{"formula": "gaseous GaMe2(OSiMe3)", "case": "name: dimethyl(trimethylsiloxo)gallium", "xc": "binary-encounter-Bethe (BEB) theory on G0W0 levels//ωB97X-D3(BJ)", "remark": "not checked against measurements", "total electron-impact ionization cross section Q_ion(70 eV) [Å²]": 24.2, "total electron-impact ionization cross section Q_ion(100 eV) [Å²]": 23.6, "total electron-impact ionization cross section Q_ion(200 eV) [Å²]": 18.8, "total electron-impact ionization cross section Q_ion(500 eV) [Å²]": 11.2, "total electron-impact ionization cross section Q_ion(1000 eV) [Å²]": 6.88}
{"formula": "IrF adsorbed on Ir(111) with an N precoverage of 3.9 nm⁻²", "case": "1.03 nm² cell", "xc": "rev-vdW-DF2", "minimum Ir-Ir bond length between adsorbate and surface [Å]": 2.47, "length of the Ir–F bond in the adsorbed state [Å]": 1.87}
{"formula": "H2O* dissociation to OH* + H* on N(CH3)2/Mo(110) with 4.5 N(CH3)2 species/nm²", "case": "1.12 nm² cell", "xc": "r²SCAN+rVV10//rev-vdW-DF2", "remark": "the same calculation in rev-vdW-DF2 missed its lab check on clean surfaces' barriers; the layer rearranges into a higher form than its reference, and a lower one may exist; any barrier to entering the layer is left out", "energy of the activated complex relative to the reactant in the gas phase [eV]": 0.07}
{"formula": "Si", "case": "B-Se pair (B_Si–Se_Si), net spin 0 μB at charge +1 and 1 μB at charge 0", "xc": "DD-r²SCAN", "remark": "such values missed their lab check", "relaxation energy in charge state +1, from the equilibrium geometry of charge state 0 [eV]": 0.03, "Huang–Rhys factor S for relaxation in charge state +1 from the geometry of charge state 0": 0.87, "effective vibrational energy ħΩ of the charge +1 state along the +1/0 configuration coordinate [meV]": 35, "relaxation energy in charge state 0, from the equilibrium geometry of charge state +1 [eV]": 0.03, "Huang–Rhys factor S for relaxation in charge state 0 from the geometry of charge state +1": 0.84, "effective vibrational energy ħΩ of the charge 0 state along the +1/0 configuration coordinate [meV]": 34}
{"formula": "H interstitial near where HfO2 meets the (110) face of GaAs", "case": "1.9 Å into the GaAs from interface 2, the lower (110) face of GaAs against HfO2, bonded to 1 As + 1 Ga at charge +1, bonded to 1 Ga at charge -1", "xc": "HSE06", "remark": "one site in one model; a metastable level; includes a wider rearrangement of the stack; not converged with the cell's size; this method missed its lab check", "thermodynamic charge transition level ε(0/-1) referenced to the GaAs valence band maximum [eV]": 0.01, "distance below the GaAs CBM of the Fermi level at which charge states 0 and -1 have equal formation energy [eV]": 1.24, "Et − Ev (0/-1), a-HfO2 [eV]": 3.13, "CTL (0/-1) depth below the a-HfO2 CBM [eV]": 2.42}
{"formula": "amorphous As2Se3", "case": "reaction As-As + H2 → As-H + H-As of one molecule with one As-As bond, at one 2.54 Å bond picked for a low product, with the attacked As bonded to 2 Se and 1 As, and the leaving As to 2 Se and 1 As at angles of 84° and 114° to the bond, in the product", "xc": "r²SCAN+rVV10", "remark": "a learned potential made the glass", "distance between the attacked and leaving As atoms [Å]": 3.38, "As–H attack distance (target atom to the attacking atom of the molecule) [Å]": 1.53, "distance between the attacking H of the molecule and the transferred H [Å]": 4.74, "As···H distance (leaving atom to transferred atom) [Å]": 1.53}
{"formula": "bare non-crystalline InGaZnO4", "case": "one impact of a neutral 35 eV Ar atom, incident along the normal, aimed at a point 0.1 Å from the middle of the widest gap between the top atoms, on a line that passes 1.13 Å from O 1.8 Å below the top and 1.83 Å from Zn 2.4 Å below the top, slab at 0 K", "xc": "RPBE molecular dynamics", "remark": "not checked against measurements; one trajectory, not a mean; a learned potential made the glass", "final translational energy E_f of scattered Ar [eV]": 1.97, "E_out/Ein for reflected Ar [%]": 5.6}
{"formula": "Ti–O bond cleavage in TiF3-OTi(OH)3 (a cluster model of TiO2) by HCl in aqueous solution", "case": "3 further explicit waters, etchant at 1 mol/L, its parts already together, a path on which the metal first binds the new group", "xc": "ωB97M-V/SMD//B3LYP-D4", "remark": "this method missed its lab check; the metal has fewer neighbors than in many solids, so may react far more easily than its film; the metal may hold too few waters; ωB97M-V's barriers on metals are below measured ones; forms with a further bridge, which can be much lower, were left out", "ΔE‡_elec(gas) contribution to ΔG‡ (25 °C) [kJ/mol]": 36.4, "implicit-solvent correction to the activation free energy at 25 °C [kJ/mol]": 28.6, "ZPE contribution to ΔG‡ at 25 °C [kJ/mol]": -5.1, "thermal enthalpy contribution to the Gibbs free energy of activation at 25 °C [kJ/mol]": -2.6, "entropic component of the activation free energy (−TΔS, 25 °C) [kJ/mol]": 5.5}
{"formula": "clean Si0.5Ge0.5(001)-(2×1) with ain-plane = a_Si (ε = −2.0%)", "case": "reaction AsH3(g) → AsH2* + H* (dissociative adsorption; AsH2 goes to the Si atom and H to the Ge atom) at the two atoms of one dimer (bare Si and bare Ge), 2.36 nm² cell", "xc": "transition-state theory on RPBE//r²SCAN+rVV10", "remark": "r2SCAN+rVV10 missed its lab check on barriers; one random arrangement of the alloy", "log10(k/s⁻¹) from the adsorbed state at 800 °C": 9.5}
{"formula": "ferroelectric orthorhombic HfO2", "case": "Mg-N pair (Mg_Hf–N_O), charge +2, spin 1/2, on the O site with 3 Hf at a mean 2.10 Å, about C1 symmetry, nucleus: O with 1 N at 1.36 Å, 2 Hf at 2.24 to 2.39 Å and 1 Mg at 2.36 Å, 1.36 Å from the atom with the most spin", "xc": "r²SCAN on HSE06 geometries", "remark": "the electron may be partly the host's own; in a test radical the isotropic part was over 25% off the all-electron value", "isotropic hyperfine parameter a for ¹⁷O [MHz]": -25.9, "¹⁷O anisotropic HFCC A_aniso (A∥ = A_iso + 2A_aniso) [MHz]": -24.6}
{"formula": "one Cl atom on free-standing graphene with one N_4V_2 centre (a divacancy whose 4 rim atoms are N)", "case": "at the transition state for passing through", "xc": "r²SCAN+rVV10", "highest harmonic vibrational frequency of the guest (sheet fixed) [cm-1]": 453, "2nd highest harmonic wavenumber of the guest with the sheet frozen [cm-1]": 212, "harmonic frequency of the adsorbate's 3rd highest mode (substrate held fixed) [cm-1]": 100}
{"formula": "fluorinated m-ZrO2(-111), F areal density 18.0 × 10¹⁴ cm⁻²", "case": "reaction Zr* + 4 F* + 4 Htfac(g) → Zr vacancy + Zr(tfac)4(g) + 4 HF(g) (tfac = trifluoroacetylacetonate) at a top Zr atom (originally bonded to 6 F; already out on the surface, 6.4 Å from its lattice site), in a rebuilt form of the surface, 1.33 nm² cell", "xc": "HSE06-D3(BJ)//r²SCAN+rVV10", "remark": "r2SCAN+rVV10 missed its lab check on which materials etch; the surface has many rebuilt forms, and lower ones may exist; the surface is metastable, as it has a lower form", "overall energy of reaction per atom etched [eV]": 2.33}
{"formula": "the aqueous equilibrium [Ge(H2O)4]²⁺ + C6H5O7³⁻ ⇌ [Ge(C6H5O7)]⁻ + 4 H2O", "case": "ligand, in any protonation state: citrate", "xc": "PBE0-D3(BJ)/SMD//B3LYP-D4 with 12 explicit outer waters", "remark": "the same calculation in ωB97M-V/SMD missed its lab check; the method's mean absolute error on like measurements is 3.3 log units", "binding constant expressed as log10 K at 25 °C": 19.8}
{"formula": "α-cristobalite SiO2(101) with 4.9 single silanols per nm²", "case": "O atom (in a molecule with no bond to the surface; bonded to B and C; accepting an H bond from O; one of 3 alike) of intact adsorbed B(OMe)3, coverage 0.61 per nm²", "xc": "PBEsol ΔSCF on r²SCAN+rVV10 geometries", "remark": "its lab check passed, but had no case like this", "O 1s binding energy (referenced to the vacuum level of the adsorbate-free surface, calibrated to one measured line) [eV]": 539.14, "binding energy offset of the oxygen 1s photoemission peak from the substrate's own peak [eV]": 1.20}
{"formula": "ordered GeSe0.25S0.75", "sg": "P-1", "case": "F replacing Se, an ordered alloy", "xc": "HSE06", "remark": "this method missed its lab check", "q_max (stable charge states) [e]": 1, "lowest stable charge state q [e]": -1}
{"formula": "reaction Ru(EtCp)(dmpd)* → Ru(CH3C(CH2)CHC(CH2)CH2)(EtCp)* + H* on Ru(10-15) precovered with 11.8 H per nm²", "case": "1.69 nm² cell, dmpd: 2,4-dimethylpentadienyl", "xc": "harmonic transition-state theory on RPBE//rev-vdW-DF2", "remark": "may be too fast, as any rise to the separated fragments isn't counted", "log₁₀ of the reaction probability per gas-surface collision at 300 °C, without blocking by the layer": -14.2}
{"formula": "one Cl atom replacing one O atom in amorphous In-Ga-Zn oxide (In:Ga:Zn atomic ratio 2:1:1)", "case": "at an O site originally bonded to In at 2.02 Å, In at 2.06 Å, In at 2.12 Å", "xc": "HSE06 (relaxed in HSE06)", "remark": "a learned potential made the glass; not checked against measurements; one site in one model", "Fermi level, counted upwards from the conduction band minimum, at which the ion takes two electrons and parts into a neutral O vacancy and a distant ion (charge +1) [eV]": 0.30}
{"formula": "HfB2", "sg": "P6/mmm", "case": "interstitial Re", "xc": "r2SCAN", "remark": "not checked against measurements; may not be converged with the cell's size; it pushes an atom of B off its site", "dissolution energy of Re, referenced to bulk Re [eV]": 12.01}
{"formula": "In_Hf near the a-HfO2/a-In3GaZn2O8 interface", "case": "0.7 Å into the amorphous HfO2 from interface 2, at a site bonded to 8 O", "xc": "HISS", "remark": "one site in one model; includes a wider rearrangement of the stack; involves a charge at which the stack's own anions bond to each other; the same calculation in HSE06 missed its lab check", "Et − Ev (+1/-1), a-In3GaZn2O8 [eV]": 1.54}
{"formula": "β-N4Si3", "case": "Y replacing Si", "xc": "DD-RSH-CAM", "remark": "this charge state isn't settled", "nearest-neighbour Y–N distance, charge state -3 [Å]": 2.11, "displacement of Y from the lattice site in charge state -3 [Å]": 0.26}
{"formula": "gaseous ZnEt2(py)", "case": "name: diethyl(pyridine)zinc", "xc": "binary-encounter-Bethe (BEB) theory on G0W0 levels//ωB97X-D3(BJ)", "remark": "this method missed its lab check", "peak value of the total electron ionisation cross-section Q_ion [Å²]": 28.5}
{"formula": "AlP", "sg": "F-43m", "case": "in shear on (111) along [11-2], other stresses relaxed", "xc": "RPBE", "remark": "not checked against measurements; another distortion may set in much earlier", "engineering shear strain γm corresponding to the stress maximum [%]": 35}
{"formula": "non-crystalline Zn2SiO4", "case": "reaction Si-O + HCl → Si-Cl + H-O of one molecule with one Si-O bond, at one 1.65 Å bond picked as typical, with the attacked Si bonded to 4 O, and the leaving O to 1 Si and 2 Zn at angles of 117° and 134° to the bond", "xc": "r²SCAN+rVV10", "remark": "a learned potential made the glass; the molecule splits at another bond first; the attacked bond doesn't fully break", "theoretical zone-centre energy gap of the cell at the product geometry [eV]": 2.74}
{"formula": "an extra Y atom in amorphous Ti42Si8N50", "case": "relaxed from the largest voids, mean over sites", "xc": "r2SCAN", "remark": "a learned potential made the glass", "QB(Y) at the TS of the lowest-Ea hop [e]": 1.90, "V_Bader(Y) at the lowest-barrier saddle point [Å³]": 13.6, "Y magmom at the transition state of the easiest hop [μ_B]": 0, "minimum Y–neighbour separation at the saddle point of the most facile hop [Å]": 2.18}
{"formula": "a-Ga-Zn-O (cation ratio Ga:Zn = 1:1)", "case": "Zn atom (bonded to 4 O; 2.76 Å from the defect) at an O vacancy holding one H (charge -1; as H on metal; the missing O was bonded to 2 Ga and 2 Zn; nearest metals Ga at 1.7 Å, Zn at 2.1 Å, Ga at 2.3 Å, Zn at 2.4 Å and Zn at 2.8 Å)", "xc": "HSE06 on r²SCAN geometries", "remark": "such values missed their lab check; a learned potential made the glass; it may ionize in a larger cell; metals trap two of the electrons", "⁶⁷Zn quadrupolar coupling constant C_Q [MHz]": -14.5}
{"formula": "CTa2", "sg": "P-3m1", "case": "V_Ta–N complex", "xc": "r²SCAN+rVV10 on rescaled r²SCAN geometries", "remark": "not checked against measurements", "log₁₀(N_vac/N_host) for a trapped N fraction of 0.5 at T = 100 °C": -17.9, "log₁₀(N_vac/N_host) for a trapped N fraction of 0.5 at T = 400 °C": -10.4, "log₁₀(N_vac/N_host) for a trapped N fraction of 0.5 at T = 800 °C": -6.9}
{"formula": "Zr(NEtMe)4 adsorbed on W(110), with half a layer of O in threefold hollows (2×1)", "case": "coverage 0.59 per nm², intact", "xc": "rev-vdW-DF2", "remark": "at best metastable, as a reacted form is lower in r2SCAN+rVV10", "d_min(Zr_ads-O_surf) [Å]": 2.31}
{"formula": "unmodified platinum (111)", "case": "ordered monolayer of the thiol C7H8S (R-SH → RS* + ½ H2, R = benzyl), 4.28 molecules per nm², 2 per cell", "xc": "optB88-vdW on rev-vdW-DF2 geometries", "remark": "not checked against measurements", "average reaction energy per adsorbate (uncoated surface and gas as reference, negative = favourable) [eV]": -1.96}
{"formula": "amorphous In-Zn oxide (In:Zn = 1:5)", "case": "Zn atom (bonded to 4 O at 1.88 to 2.12 Å), defect-free, quenched sample 3", "xc": "r2SCAN", "remark": "such values missed their lab check; a learned potential made the glass", "⁶⁷Zn quadrupolar coupling constant C_Q [MHz]": 39.1, "electric field gradient asymmetry parameter": 0.81}
{"formula": "initially clean TiN(100) with 1.4 Cl atoms added per nm²", "case": "recoil ejection of TiCl from the surface, kick along the outward normal to the group TiCl as a whole, which has 5 Ti-N bonds to the surface and whose Ti lies 2.35 Å below the highest atom, 0.71 nm² cell at 0 K, one trajectory after a recoil of 8.739 eV", "xc": "r²SCAN molecular dynamics", "ΔE_pot at 13.2 fs [eV]": 0.93, "ΔE_pot at 24.17 fs [eV]": 2.28, "ΔE_pot at 38.94 fs [eV]": 4.28, "ΔE_pot at 58.43 fs [eV]": 5.63, "ΔE_pot at 80.88 fs [eV]": 6.73, "ΔE_pot at 111.76 fs [eV]": 7.36}
{"formula": "hexagonal BN", "case": "vacancy on the B sublattice, at the measured lattice, charge 0, spin 1/2, about C2v symmetry, nucleus: N with 3 B at 1.44 to 1.45 Å, 2.38 Å from the atom with the most spin, mean of 4 alike", "xc": "r²SCAN on HSE06 geometries", "remark": "may be spin-contaminated; the sign means little, as η is near 1", "¹⁴N NQCC [MHz]": -0.32}
{"formula": "a-Ga-Zn-O (cation ratio Ga:Zn = 1:2)", "case": "Ga atom (bonded to 4 O at 1.84 to 1.90 Å), defect-free, quenched sample 6", "xc": "r2SCAN", "remark": "such values missed their lab check; a learned potential made the glass", "C_Q(⁷¹Ga) [MHz]": 17.8, "electric field gradient asymmetry parameter": 0.66}